Compound  Space group  System  Theory  Remark  Result
zinc-blende GaAs  F-43m  Sc migration by the vacancy mechanism, path: the lowest for long-range travel, on Ga's site, paired with a vacancy of Ga, charge -3  hybrid DFT (HSE06)  a rival form or path lies close; the same calculation in r2SCAN missed its lab check  migration volume (positive if pressure raises the barrier) -0.7 Å^3; rate of change of the diffusion barrier with equibiaxial tensile strain in the (001) plane, lowest value over orientations -40 meV/%; dE_m/dε for in-plane biaxial strain, (001) plane (ε > 0 in tension, max. over orientations) 71 meV/%; (∂Em/∂ε)_min over orientations, uniaxial stress along [110], tension positive -27 meV/%; largest (most positive) strain coefficient of the migration energy among orientations, under uniaxial tension along [110] 67 meV/%
quartz-type germania  -  Br diffusing interstitially, path: the lowest for long-range travel along one line, charge -1  DFT (r2SCAN)  a rival form or path lies close; not checked against measurements  migration volume (positive if pressure raises the barrier) 10.0 Å^3; slope of migration energy vs. tensile biaxial strain in the (001) plane -51 meV/%; (∂Em/∂ε)_min over orientations, uniaxial stress along [100], tension positive -50 meV/%; largest (most positive) strain coefficient of the migration energy among orientations, under uniaxial tension along [100] 4 meV/%
zinc-blende GaP  F-43m  Se migration by the vacancy mechanism, path: the lowest for long-range travel, on P's site, paired with a vacancy of P, charge -2  DFT (r2SCAN)  a rival form or path lies close; not checked against measurements  migration volume (positive if pressure raises the barrier) -2.6 Å^3; rate of change of the diffusion barrier with equibiaxial tensile strain in the (001) plane, lowest value over orientations -9 meV/%; dE_m/dε for in-plane biaxial strain, (001) plane (ε > 0 in tension, max. over orientations) 45 meV/%; (∂Em/∂ε)_min over orientations, uniaxial stress along [110], tension positive -99 meV/%; largest (most positive) strain coefficient of the migration energy among orientations, under uniaxial tension along [110] 132 meV/%
zinc-blende ZnS  F-43m  Cd migration by the vacancy mechanism, path: the lowest for long-range travel, on Zn's site, paired with a vacancy of Zn, charge -2  DFT (r2SCAN)  a rival form or path lies close; not checked against measurements  migration volume (positive if pressure raises the barrier) -2.7 Å^3; rate of change of the diffusion barrier with equibiaxial tensile strain in the (001) plane, lowest value over orientations -29 meV/%; dE_m/dε for in-plane biaxial strain, (001) plane (ε > 0 in tension, max. over orientations) 91 meV/%; (∂Em/∂ε)_min over orientations, uniaxial stress along [110], tension positive -16 meV/%; largest (most positive) strain coefficient of the migration energy among orientations, under uniaxial tension along [110] 67 meV/%
wurtzite BeO  P63mc  Ni migration by the interstitial mechanism, path: the lowest for long-range travel within one plane, charge 0  DFT (r2SCAN)  a rival form or path lies close; not checked against measurements  migration volume (positive if pressure raises the barrier) 0.1 Å^3; slope of migration energy vs. tensile biaxial strain in the (001) plane -24 meV/%; (∂Em/∂ε)_min over orientations, uniaxial stress along [100], tension positive -61 meV/%; largest (most positive) strain coefficient of the migration energy among orientations, under uniaxial tension along [100] 80 meV/%
rock salt zirconium nitride  Fm-3m, No. 225  Nb–vacancy pair moving on the Zr sublattice, path: the lowest for long-range travel  DFT (PBEsol)  a rival form or path lies close; not checked against measurements  migration volume (positive if pressure raises the barrier) 7.7 Å^3; rate of change of the diffusion barrier with equibiaxial tensile strain in the (001) plane, lowest value over orientations -359 meV/%; dE_m/dε for in-plane biaxial strain, (001) plane (ε > 0 in tension, max. over orientations) -135 meV/%; (∂Em/∂ε)_min over orientations, uniaxial stress along [100], tension positive -150 meV/%; largest (most positive) strain coefficient of the migration energy among orientations, under uniaxial tension along [100] 38 meV/%
alpha-aluminum oxide  -  Pt diffusing interstitially, path: the lowest for long-range travel, charge +2  DFT (PBEsol)  a change of spin could lower the barrier; a rival form or path lies close; not checked against measurements  migration volume (positive if pressure raises the barrier) 6.4 Å^3
CuAu-I ordered InGaAs2  P-4m2, No. 115  Ca diffusing interstitially, an ordered alloy, path: the lowest for long-range travel within one plane, charge +2  DFT (PBEsol)  a rival form or path lies close; not checked against measurements  migration volume (positive if pressure raises the barrier) 6.6 Å^3; slope of migration energy vs. tensile biaxial strain in the (001) plane -30 meV/%; lowest slope of migration energy versus tensile strain among orientations, uniaxial stress along [100] (tetragonal axes) -57 meV/%; maximum strain derivative of the migration barrier over orientations, for tensile strain under uniaxial stress along [100] of the tetragonal cell 29 meV/%
copper(I) oxide  Pn-3m, No. 224  K diffusing interstitially, path: the lowest for long-range travel, charge +1  DFT (PBEsol)  a rival form or path lies close; not checked against measurements  migration volume (positive if pressure raises the barrier) -11.9 Å^3; rate of change of the diffusion barrier with equibiaxial tensile strain in the (001) plane, lowest value over orientations -54 meV/%; dE_m/dε for in-plane biaxial strain, (001) plane (ε > 0 in tension, max. over orientations) 63 meV/%; (∂Em/∂ε)_min over orientations, uniaxial stress along [110], tension positive -74 meV/%; largest (most positive) strain coefficient of the migration energy among orientations, under uniaxial tension along [110] 59 meV/%
monoclinic zirconium dioxide  -  S diffusing interstitially, path: the lowest for long-range travel within one plane, charge +2  DFT (r2SCAN)  a rival form or path lies close; not checked against measurements  migration volume (positive if pressure raises the barrier) 10.9 Å^3; slope of migration energy vs. tensile biaxial strain in the (001) plane -55 meV/%; strain derivative of the migration barrier for uniaxial stress along [100] (tensile strain positive) 37 meV/%
magnesium oxide  Fm-3m, No. 225  Mn diffusing interstitially, path: the lowest for long-range travel, charge +2  hybrid DFT (HSE06)  a rival form or path lies close; not checked against measurements  migration volume (positive if pressure raises the barrier) 0.3 Å^3
rhombohedral perovskite LAO  -  As diffusing interstitially, path: the lowest for long-range travel, charge +3  DFT (r2SCAN)  rough, as the host's stress is far from linear; an unconfirmed saddle; not checked against measurements  migration volume (positive if pressure raises the barrier) -0.3 Å^3; slope of migration energy vs. tensile biaxial strain in the (001) plane 6 meV/%; (∂Em/∂ε)_min over orientations, uniaxial stress along [100], tension positive -72 meV/%; largest (most positive) strain coefficient of the migration energy among orientations, under uniaxial tension along [100] 138 meV/%
boron nitride  F-43m, No. 216  Mo diffusing interstitially, path: the lowest for long-range travel, charge +2  DFT (r2SCAN)  a rival form or path lies close; not checked against measurements  migration volume (positive if pressure raises the barrier) -3.5 Å^3; rate of change of the diffusion barrier with equibiaxial tensile strain in the (001) plane, lowest value over orientations 83 meV/%; dE_m/dε for in-plane biaxial strain, (001) plane (ε > 0 in tension, max. over orientations) 204 meV/%; (∂Em/∂ε)_min over orientations, uniaxial stress along [110], tension positive -26 meV/%; largest (most positive) strain coefficient of the migration energy among orientations, under uniaxial tension along [110] 226 meV/%
face-centered cubic gold  -  Ga–vacancy pair moving on the Au sublattice, path: the lowest for long-range travel  RPBE  a rival form or path lies close; the same calculation in PBEsol missed its lab check  migration volume (positive if pressure raises the barrier) 2.4 Å^3; rate of change of the diffusion barrier with equibiaxial tensile strain in the (111) plane, lowest value over orientations -32 meV/%; dE_m/dε for in-plane biaxial strain, (111) plane (ε > 0 in tension, max. over orientations) 16 meV/%; (∂Em/∂ε)_min over orientations, uniaxial stress along [100], tension positive -26 meV/%; largest (most positive) strain coefficient of the migration energy among orientations, under uniaxial tension along [100] 11 meV/%
wurtzite zinc oxide  -  Pd diffusing interstitially, path: the lowest for long-range travel within one plane, charge +1  hybrid DFT (HSE06)  a rival form or path lies close; not checked against measurements  migration volume (positive if pressure raises the barrier) 0.4 Å^3
ZrSiO4  I41/amd  Ge migration by the interstitial mechanism, path: the lowest for long-range travel along one line, charge 0  DFT (PBEsol)  a rival form or path lies close; not checked against measurements  migration volume (positive if pressure raises the barrier) 1.1 Å^3; slope of migration energy vs. tensile biaxial strain in the (001) plane -65 meV/%; (∂Em/∂ε)_min over orientations, uniaxial stress along [100], tension positive -44 meV/%; largest (most positive) strain coefficient of the migration energy among orientations, under uniaxial tension along [100] -17 meV/%
sinoite (disilicon dinitride oxide)  -  S diffusing interstitially, path: the lowest for long-range travel along one line, charge 0  hybrid DFT (HSE06)  a rival form or path lies close; not checked against measurements  migration volume (positive if pressure raises the barrier) 10.5 Å^3; slope of migration energy vs. tensile biaxial strain in the (001) plane -244 meV/%; strain derivative of the migration barrier for uniaxial stress along [100] (tensile strain positive) -186 meV/%